Simulation summary

* Au1 O4 Rb4 [I4/m]: r2SCAN meta-GGA (remark: the magnetic order is undecided) net magnetization 0.11 Bohr magnetons per atom
* BiInO3 [Pna21]: r2SCAN+rVV10 net magnetization 0.00 Bohr magnetons per atom
* Sr1 Te2 [I4/mcm]: r2SCAN meta-GGA net magnetization 0.00 Bohr magnetons per atom
* Mg1 Ni1 O4 Sn1 [Imma]: r2SCAN meta-GGA net magnetization 0.00 Bohr magnetons per atom
* La2Ni2Rh [Immm]: r2SCAN meta-GGA net magnetization 0.00 Bohr magnetons per atom
* F1 O1 Sb1 [Pbca]: HSE06+D3 net magnetization 0.00 Bohr magnetons per atom
* O2 Sc1 Sn1 [R-3m]: r2SCAN meta-GGA net magnetization 0.00 Bohr magnetons per atom
* Ca2 Fe2 O5 [Ima2]: HSE06 hybrid DFT net magnetization 0.00 Bohr magnetons per atom